DFT results

Q: What does HSE06 on r2SCAN geometries give for a Ga atom (bonded to 4 O; 2.87 Å from the defect) at interstitial H (charge +1; as a hydroxyl; nearest metals Zn at 2.5 Å, In at 2.6 Å, In at 2.6 Å, In at 2.7 Å and Ga at 2.9 Å) in amorphous InGaZnO4 of low density (5.53 g/cm³) (remark: such values missed their lab check; a learned potential made the glass)?
A: The ⁷¹Ga QCC (C_Q) is 15.9 MHz.

Q: What does PBEsol ΔSCF on r2SCAN+rVV10 geometries give for a Mo atom (in MoO2; bonded to 2 O, and to 9 Al of the surface) of the adsorbed product of the step MoO2Cl* → MoO2* + Cl* (earlier: MoO2Cl2 dissociates at its bond to Cl) on bare Al(111) (coverage 0.91 per nm²) (remark: its lab check passed, but had no case like this; its calibration, in a metal, may not carry over; the product may have lower forms; less sure for a transition metal in a compound)?
A: The Mo 3d5/2 BE (vs. E_F, one-point calibration to experiment) is 227.34 eV.

Q: What does RPBE//rev-vdW-DF2 give for W(OH)Cl4_ads → WOCl4_ads + H_ads on silicon-terminated tetragonal WSi2(112) (remark: this method puts whole depositions too far uphill; the surface itself rearranges)?
A: The reaction energy E_rxn, non-interacting separate adsorbates is -0.67 eV.

Q: What does RPBE//rev-vdW-DF2 give for Co–(cyclic C(CHCH3)CHCHCHCH) fragment on the Co(0001) surface (remark: the same calculation in rev-vdW-DF2 missed its lab check)?
A: The reaction energy of formation from solid cobalt, gaseous CH4 and gaseous H2 is 9.41 eV.

Task: estimate the transition-state theory on r2SCAN+rVV10 result for the reaction [C4H9S]* + Hf(NMe2)4 → NMe2* + [C4H9S]Hf(NMe2)3 (Hf(NMe2)4 = tetrakis(dimethylamido)hafnium) at a full inhibitor layer of butanethiol (bound by BuSH → C4H9S* + ½ H2; 5.7 per nm²), less one molecule per cell, on Ru (0001), bare (10 Pa gas pressure, 1.57 nm² cell) (remark: not checked against measurements; from a constrained structure, not a true saddle; with estimated vibrations).
Answer: log10 of the pre-exponential factor for the reaction from the adsorbed state in s⁻¹ at 250 °C 8.6 and common logarithm of the forward reaction rate coefficient (per second, from the adsorbed state) at 250 °C -31.8

Q: What does dielectric-dependent range-separated hybrid r2SCAN give for N-for-S substitution in a freestanding 2H-phase MoS2 monolayer (remark: such values missed their lab check)?
A: The (+/0) donor level above the valence band is 0.28 eV, the (+/0) donor level below the conduction band is 2.48 eV, the (+1/0) charge transition level relative to the vacuum level is -6.38 eV, the (0/-) acceptor level above the valence band is 1.39 eV, the (0/-) acceptor level below the conduction band is 1.36 eV and the (0/-1) charge transition level relative to the vacuum level is -5.26 eV.

Q: What does r2SCAN+rVV10 give for a full inhibitor layer of acetylacetone (enol) (bound by Hacac → C5H7O2* + ½ H2) on Mo (110), bare (1.54 nm² supercell, coverage of 3.3 molecules/nm²) (remark: this form may be reached only by further steps)?
A: The electronic work function (eWF) is 3.08 eV.

Task: estimate the ωB97X-D3(BJ) result for gaseous Si(OH)⁻ (triplet, anion of: hydroxosilicon).
Answer: r(Si-O) 1.750 Å